First-principles data

TaAuPtNi (No. 119)
functional: GGA-PBEsol
remark: without LO-TO splitting
highest Γ-point phonon frequency: 190 cm⁻¹